* CdSc2O4 [R3m], Zn substituting for Cd (4-fold site), 1 in 4: RPBE (remark: doubtful: it includes the strain energy of another functional's geometry) substitution energy -0.55 eV
* HfTaNb4N6 [Pm, no. 6], C_N (next to 1 Hf, 3 Nb and 2 Ta), 1 in 12: MACE-MPA-0 (machine-learned potential) substitution energy 1.54 eV
* In3Ga2AlP6 [Cm, no. 8], Zn_Ga (site 2 of 2), 1 in 6: MACE-MPA-0+D3(BJ) (machine-learned potential) substitution energy 0.21 eV
* thallium metavanadate [Pbcm, no. 57], H_O (site 3 of 3), 1 in 24: DFT-LDA (remark: doubtful: it includes the strain energy of another functional's geometry) substitution energy 3.99 eV
* A15 Mo3Al, Hg_Al, 1 in 8: PET-OMAD-S (machine-learned potential) substitution energy 2.13 eV
* MoAlB [C2/c], Ga substituting for Al, 1 in 10: PET-MAD-S 1.6 (machine-learned potential) substitution energy 0.40 eV
* Mg4AlSb [R-3m, no. 166], Ag_Mg (10-fold site), 1 in 16: r2SCAN meta-GGA (remark: doubtful: it includes the strain energy of another functional's geometry) substitution energy -0.03 eV
* LaOH [P4/nmm, no. 129], As_O, 1 in 8: SevenNet-l3i5 (machine-learned potential) substitution energy 5.86 eV